First-principles data

[r2SCAN+rVV10] V2PdS2Se4 (C2/m, monoclinic): mean spacing of the layers = 5.948 Å